{"compound": "interstitial H near the interface of amorphous HfO2 on amorphous Al2O3", "system": "1.9 Å into the amorphous Al2O3 from interface 1, bonded to 1 O at charge +1, bonded to 2 Al at charge -1", "method": "HSE06", "remark": "one site in one model; a metastable level; the H stays a proton, with its electrons on the stack's own atoms; not converged with the cell's size; this method missed its lab check", "transition level above valence band of amorphous HfO2 (0/-1) [eV]": 2.41, "transition level below conduction band of amorphous HfO2 (0/-1) [eV]": 3.14, "transition level above valence band of amorphous Al2O3 (0/-1) [eV]": 2.49, "transition level below conduction band of amorphous Al2O3 (0/-1) [eV]": 2.94}
{"compound": "bare (111) surface of cubic bixbyite In2O3", "system": "etch step *OH + *OH → *O + H2O(g) (H2O forming from OH and a neighbouring OH; once the site has reacted with 2 HCl), 1.78 nm² surface cell", "method": "r2SCAN+rVV10", "remark": "the initial surface may have a lower form", "zero-point correction to the activation barrier [eV]": -0.08, "zero-point correction to the reaction energy (to the separated products) [eV]": -0.09}
{"compound": "(001)-oriented polar orthorhombic Hf0.5Zr0.5O2 (space group Pca2_1) between short-circuited (110)-oriented molybdenum electrodes", "system": "8-cation-layer monodomain film, cation-ordered, biaxially strained by +2%, sharp interfaces, bcc Mo electrodes strained to the film lattice, P referenced to cubic fluorite", "method": "LDA on r2SCAN+rVV10 geometries", "remark": "the same calculation in r2SCAN+rVV10 missed its lab check; includes any change in the interface's bonding", "change in the electron barrier on polarization switching (pointing away from the electrode minus toward it) [eV]": -0.15}
{"compound": "aqueous conversion of Pb(SO4)(H2O)3 and H2O into the Pb(SO4)(OH)(H2O)3⁻ anion and H⁺", "system": "ligand, in any protonation state: sulfate", "method": "ωB97M-V/SMD//B3LYP-D4 with 12 explicit outer waters", "remark": "this method missed its lab check; the method's mean absolute error on like measurements is 1.6 log units", "pKa at 25 °C": 7.8, "standard Gibbs energy of reaction at 25 °C [kJ/mol]": 44.5}
{"compound": "surface reaction SiH3N(CH3)2(ad) → SiH2N(CH3)2(ad) + H(ad) on the Si termination of C54-TiSi2(111) in the presence of 10.3 preadsorbed Cl atoms per nm²", "system": "surface cell area 1.36 nm²", "method": "rev-vdW-DF2", "remark": "the layer has a lower arrangement that the search missed; the surface itself rearranges; counts from the reactant's rearranged layer; the top may be too high, as its layer is in a higher form than the reactant's; may include a further rebuilding of the surface", "Si-H distance in the transition state (breaking bond) [Å]": 2.23, "magnitude of the transition state's imaginary frequency (rigid slab) [cm-1]": 776, "net Bader charge on the adsorbate in the transition state [e]": -0.12, "zero-point correction to the forward barrier [eV]": -0.04}
{"compound": "gas-phase ion-pair formation e⁻ + P(OH)(OiPr)2 → P(OH)(OiPr)⁺ + OiPr⁻ + e⁻", "method": "PBE0-D3(BJ)//ωB97X-D3(BJ)", "remark": "not checked against measurements", "thermochemical threshold energy at 0 K [eV]": 8.79}
{"compound": "rutile tin dioxide", "space_group": "No. 136", "system": "zinc substitutional on tin paired with a nitrogen substitutional on oxygen, lowest-energy structure taken separately for each charge", "method": "HSE06", "remark": "the supercell may bias an open shell's anisotropy; not checked against measurements", "lowest principal value of the elastic dipole (positive if it expands the crystal) (charge 0) [eV]": -0.4, "middle principal value of the elastic dipole (positive if it expands the crystal) (charge 0) [eV]": 6.5, "highest principal value of the elastic dipole (positive if it expands the crystal) (charge 0) [eV]": 12.2}
{"compound": "gaseous MgCl(OH)", "system": "name: chloro(hydroxo)magnesium", "method": "binary-encounter-Bethe (BEB) theory on Hartree-Fock orbitals with an ωB97M-V threshold", "remark": "not checked against measurements", "total electron-impact ionization cross section at 12 eV [Å²]": 0.121}
{"compound": "cubic boron nitride", "system": "carbon substitutional on nitrogen paired with a carbon substitutional on nitrogen, charge -1, spin 1/2, about C2v symmetry, nucleus: B with 3 N at 1.56 to 1.59 Å and 1 C at 1.61 Å, 1.61 Å from the atom with the most spin, mean of 2 alike", "method": "HSE06", "remark": "in a test radical the isotropic part was over 25% off the all-electron value", "principal ¹¹B hyperfine value (smallest in size) [MHz]": 32.7, "principal ¹¹B hyperfine value (middle in size) [MHz]": 33.1, "principal ¹¹B hyperfine value (largest in size) [MHz]": 57.7, "core-polarization part of the isotropic ¹¹B hyperfine coupling [MHz]": -7.02}
{"compound": "w-aluminum nitride", "system": "titanium substitutional on aluminum paired with a germanium substitutional on aluminum, charge +1, spin 1/2, about Cs symmetry, nucleus: N with 3 Al at 1.85 to 1.89 Å and 1 Ti at 2.03 Å, 2.03 Å from the atom with the most spin", "method": "HSE06", "net p spin on the atom (in its PAW sphere) [electrons]": 0.006}
{"compound": "quartz (silica)", "space_group": "No. 154", "system": "sulfur substitutional on oxygen paired with a sulfur substitutional on oxygen, lowest-energy structure taken separately for each charge", "method": "r²SCAN", "remark": "depends on the cell's size; not checked against measurements", "pressure coefficient of the transition level's height above the valence band (+2/+1) [meV/GPa]": 79, "pressure coefficient of the transition level's depth below the conduction band (+2/+1) [meV/GPa]": 14}
{"compound": "Si(110), with one H on each top Si atom, then modified (added HF: 3.2 per nm²)", "system": "recoil ejection of SiF3 from the surface, kick along the outward normal to the group SiF3 as a whole, which has 1 Si-Si bond to the surface and whose Si lies 0.97 Å below the highest atom, 1.25 nm² cell at 0 K", "method": "HSE06 on r2SCAN geometries", "remark": "the same calculation in r2SCAN missed its lab check on differences between elements' cohesive energies", "frozen-atom removal energy (to take neutral SiF3 far away with every atom frozen) [eV]": 3.20}
{"compound": "m-hafnium oxide", "system": "zirconium substitutional on hafnium paired with a carbon substitutional on oxygen, charge +3, spin 1/2, on the O site with 3 Hf at a mean 2.08 Å, about C1 symmetry, nucleus: O with 1 C at 1.40 Å and 3 Hf at 2.19 to 2.60 Å, 1.4 Å from the atom with the most spin", "method": "DD-PBE0 on HSE06 geometries", "isotropic ¹⁷O hyperfine coupling a [MHz]": -10.0, "axial ¹⁷O hyperfine coupling b (A∥ = a + 2b) [MHz]": -15.6, "quadrupole coupling eQVzz/h of ¹⁷O [MHz]": -7.95, "net spin on the atom (in its Voronoi cell) [electrons]": 0.096}
{"compound": "the reactant complex of the gas-phase ligand exchange SnH2Cl2 + BH3 → SnH3Cl + BH2Cl", "system": "singlet", "method": "r2SCAN-D4//ωB97X-D3(BJ)", "remark": "not checked against measurements", "enthalpy at 298 K relative to the separated reactants [kJ/mol]": -70.3}
{"compound": "gas-phase silylation Cu(dmap)2 + SiHCl3 → Cu(SiCl3)(dmap) + Hdmap", "system": "Hdmap: 1-dimethylamino-2-propanol, dmap: 1-dimethylamino-2-propoxide", "method": "ωB97M-V//ωB97X-D3(BJ)", "Eckart tunneling factor at the highest transition state (100 °C)": 1, "Eckart tunneling factor at the highest transition state (200 °C)": 1, "Eckart tunneling factor at the highest transition state (300 °C)": 1, "Eckart tunneling factor at the highest transition state (400 °C)": 1}
{"compound": "[RhCl(OH)(H2O)4]+ (solvent: water)", "system": "octahedral, spin multiplicity 1", "method": "ωB97M-V/SMD//B3LYP-D4 with no outer waters", "HOMO energy [eV]": -9.926, "LUMO energy (may be a diffuse state) [eV]": -0.260, "continuum solvation energy [kJ/mol]": -369.7, "dipole moment (about the center of mass) [D]": 9.48}
{"compound": "elementary step CH2CH* + * → CH2* + CH* on Rh(100)", "method": "rev-vdW-DF2", "C-C distance in the transition state (breaking bond) [Å]": 1.99, "magnitude of the transition state's imaginary frequency (rigid slab) [cm-1]": 373, "net Bader charge on the adsorbate in the transition state [e]": -0.34, "zero-point correction to the forward barrier [eV]": -0.02}
{"compound": "amorphous In-Ga mixed oxide with a molar In-to-Ga ratio of 1:5", "system": "O atom (of a hydroxyl; neighbours Ga at 1.93 Å (which has 4 O), In at 2.16 Å (6 O); H at 0.979 Å; 0.98 Å from the defect) at interstitial H (charge -1; as a hydroxyl; nearest metals In at 2.5 Å, Ga at 2.6 Å, Ga at 2.6 Å, In at 3.0 Å and Ga at 3.2 Å)", "method": "r²SCAN", "remark": "such values missed their lab check; a learned potential made the glass; metals trap two of the electrons, and in HSE06 such forms are almost never as stable as charge +1", "quadrupole coupling C_Q of ¹⁷O [MHz]": 6.46, "field-gradient asymmetry η": 0.67}
{"compound": "β-Si3N4(0001) with 6.0 NH2 and 6.0 NH per nm²", "system": "reaction N-SiH2(NHtBu)* + NH2 → N-SiH2(NH2)* + NHtBu (ligand's substitution by a radical; following N-H* + SiH2(NHtBu)2 → N-SiH2(NHtBu)* + tBuNH2; the grafted Si is bonded to one NH of the surface), 1.50 nm² cell", "method": "rev-vdW-DF2//r2SCAN+rVV10", "remark": "not checked against measurements; the surface has already gained unpaired spins", "adsorption energy before reaction (negative if bound) [eV]": -0.51}
{"compound": "diamond (carbon)", "system": "substitutional silicon paired with substitutional magnesium, charge +1, spin 1/2, about Cs symmetry, nucleus: C with 3 C at 1.52 to 1.53 Å and 1 Si at 1.82 Å, 4.18 Å from the atom with the most spin", "method": "DD-PBE0 on HSE06 geometries", "remark": "probably depends on the cell's size", "isotropic ¹³C hyperfine coupling a [MHz]": 18.1, "axial ¹³C hyperfine coupling b (A∥ = a + 2b) [MHz]": 9.83, "net spin on the atom (in its Voronoi cell) [electrons]": 0.077}
{"compound": "the reaction CH3CH2OH* → CH3CH2O* + H* on Ru(0001) precovered with 1.3 dmpd per nm²", "system": "1.59 nm² cell, dmpd: 2,4-dimethylpentadienyl", "method": "harmonic transition-state theory on r2SCAN+rVV10//rev-vdW-DF2", "remark": "the same calculation in rev-vdW-DF2 missed its lab check on clean surfaces' barriers; any barrier to entering the layer is left out", "log10 of the reaction probability per collision from the gas (300 °C, if the layer doesn't block it)": -0.4}
{"compound": "a-Nb2O5", "system": "one Kr atom, at one cell's bottleneck, in a ring of 6 Nb and 6 O atoms, centred 2.06 Å from the nearest atom of the undisturbed glass, closest contact Kr to O 2.77 Å, at the transition state", "method": "r2SCAN+rVV10", "remark": "a learned potential made the glass; bonds of the glass change", "Bader charge of Kr [e]": 0.02, "largest displacement of an atom of the glass [Å]": 0.87, "strain energy of the glass [eV]": 0.56}
{"compound": "O vacancy in the interfacial region of orthorhombic HfO2(100) on amorphous SiO2", "system": "0.7 Å deep in the o-phase HfO2, relative to interface 1", "method": "r²SCAN", "remark": "one site in one model; shallow levels aren't counted; the defect moves or rebonds away from this site", "stable charge with the Fermi level at the VBM of orthorhombic HfO2 [e]": 2, "stable charge with the Fermi level at the CBM of orthorhombic HfO2 [e]": -1}
{"compound": "amorphous Ga-Zn mixed oxide with a molar Ga-to-Zn ratio of 1:1", "system": "Ga atom (bonded to 4 O; 2.77 Å from the defect) at interstitial H (charge -1; as a hydroxyl; nearest metals Ga at 2.4 Å, Ga at 2.6 Å, Zn at 2.7 Å, Ga at 2.8 Å and Ga at 2.8 Å)", "method": "LAK on r2SCAN geometries", "remark": "such values missed their lab check; a learned potential made the glass; metals trap two of the electrons", "quadrupole coupling C_Q of ⁷¹Ga [MHz]": -16.9}
{"compound": "ordered Hf0.5Zr0.5O2", "space_group": "No. 7", "system": "tungsten substitutional on hafnium paired with a lanthanum substitutional on zirconium, polar orthorhombic phase, Hf and Zr in alternate (001) planes, charge -3, spin 1, about C1 symmetry, nucleus: Zr with 7 O at 2.06 to 2.22 Å, 3.46 Å from the atom with the most spin", "method": "DD-PBE0 on HSE06 geometries", "remark": "hardly checked against measurements for such a metal; the isotropic part is numerically unsure by about 3 MHz; the isotropic part lacks core polarization", "isotropic ⁹¹Zr hyperfine coupling a [MHz]": -7.95}
{"compound": "amorphous In-Zn mixed oxide with a molar In-to-Zn ratio of 2:1", "system": "O atom (of a hydroxyl; neighbours Zn at 2.05 Å (which has 4 O), In at 2.13 Å (6 O), In at 2.26 Å (5 O); H at 0.983 Å; 0.98 Å from the defect) at interstitial H (charge -1; as a hydroxyl; nearest metals In at 2.4 Å, In at 2.5 Å, Zn at 2.6 Å, In at 2.7 Å and In at 2.8 Å)", "method": "r2SCAN ΔSCF", "remark": "a learned potential made the glass; it may ionize in a larger cell; metals trap two of the electrons, and in HSE06 such forms are almost never as stable as charge +1; includes a lasting rearrangement of the glass; without the cell's charged background, about 0.2 eV higher per unit of positive charge", "core-level O 1s binding-energy shift (relative to its element's mean in the defect-free film) [eV]": 1.29}
{"compound": "zinc-blende GaP", "space_group": "F-43m", "system": "Zr on Ga's site, in its lowest form at each charge", "method": "DD-r2SCAN", "remark": "not checked against measurements", "lowest principal value of the elastic dipole (positive if it expands the crystal) (charge 0) [eV]": 6.0, "middle principal value of the elastic dipole (positive if it expands the crystal) (charge 0) [eV]": 7.2, "highest principal value of the elastic dipole (positive if it expands the crystal) (charge 0) [eV]": 9.2}
{"compound": "Aurivillius-phase SrBi2Ta2O9", "space_group": "Cmc21", "system": "Mg on Bi's site, with the pure elements as reservoirs", "method": "HSE06", "remark": "not checked against measurements", "formation energy with Fermi level in mid gap [eV]": -2.02, "most stable charge with Fermi level in mid gap [e]": -1, "formation energy with Fermi level at valence band top (charge +1) [eV]": -2.32, "formation energy with Fermi level at valence band top (charge -1) [eV]": -0.14}
{"compound": "amorphous In-Ga-Zn oxide (In:Ga:Zn = 1:2:1)", "system": "Ga atom (neighbours O at 1.87, 1.88 and 1.89 Å; H at 1.55 Å; nearest metal Zn at 2.80 Å; 1.55 Å from the defect) at an O vacancy holding one H (charge +1; as H on metal; the missing O was bonded to 1 In and 2 Ga; nearest metals Ga at 1.6 Å, Ga at 2.8 Å, In at 2.8 Å, In at 2.9 Å and Zn at 3.2 Å)", "method": "r²SCAN", "remark": "not checked against measurements; a learned potential made the glass; without the cell's charged background, about 0.2 eV higher per unit of positive charge; with the core hole its sign may differ", "initial-state Ga 1s binding-energy shift (relative to its element's mean in the defect-free film) [eV]": 0.09, "initial-state Ga 1s binding-energy shift (relative to the same atom without the defect) [eV]": 0.17}
{"compound": "short-circuited RuO2(100)/Hf0.5Zr0.5O2(001)/RuO2(100) capacitor with a polar Pca2_1 film and O-terminated electrodes", "system": "8 cation planes thick, ordered alloy, rutile RuO2 strained to fit the film, abrupt single-domain model, polarization counted from cubic fluorite, with 1/2 H added for each outermost cation at its top interface, polarized away from the top interface, at the interface that the polarization points away from", "method": "r2SCAN+rVV10", "remark": "not checked against measurements; the film reconstructed here", "areal density of contacts from the film's O to the electrode's Ru [per nm²]": 7.6, "shortest length of contacts from the film's O to the electrode's Ru [Å]": 1.97, "mean length of contacts from the film's O to the electrode's Ru [Å]": 2.01, "areal density of contacts from the film's Hf to the electrode's O [per nm²]": 6.3, "shortest length of contacts from the film's Hf to the electrode's O [Å]": 2.11, "mean length of contacts from the film's Hf to the electrode's O [Å]": 2.30}
{"compound": "amorphous In-Ga-Zn oxide (In:Ga:Zn = 1:1:4)", "system": "Zn atom (with a share of the trapped electrons; neighbours O at 2.03, 2.03 and 2.04 Å; nearest metal Zn at 2.67 Å; 1.66 Å from the defect) at an O vacancy with one H 3.4 Å away (charge -1; as H on metal; the missing O was bonded to 1 Ga and 2 Zn; the metals nearest to the vacant site are Zn at 1.6 Å, Zn at 1.7 Å, Zn at 2.1 Å, Zn at 2.2 Å and Zn at 3.3 Å)", "method": "LAK on r2SCAN geometries", "remark": "such values missed their lab check; a learned potential made the glass; it may ionize in a larger cell; metals trap two of the electrons, and in HSE06 such forms are almost never as stable as charge +1; includes a lasting rearrangement of the glass", "quadrupole coupling C_Q of ⁶⁷Zn [MHz]": 19.5, "field-gradient asymmetry η": 0.12}
{"compound": "bare Mo(110) slab", "system": "N atom (bonded to 2 C and Zr, and to Mo of the surface; one of 3 alike) of intact adsorbed Zr(NEtMe)4, adsorbed at a surface density of 0.65 × 10¹⁴ per cm²", "method": "r2SCAN ΔSCF on r2SCAN+rVV10 geometries", "remark": "not checked against measurements", "core-level N 1s binding-energy shift (relative to N bonded to 2 C and Zr in gaseous Zr(NEtMe)4, after adding the adsorbate-free surface's work function) [eV]": 0.53, "initial-state part of the N 1s shift (relative to N bonded to 2 C and Zr in gaseous Zr(NEtMe)4, after adding the adsorbate-free surface's work function) [eV]": 2.61, "final-state (screening) part of the N 1s shift (relative to N bonded to 2 C and Zr in gaseous Zr(NEtMe)4, after adding the adsorbate-free surface's work function) [eV]": -2.08}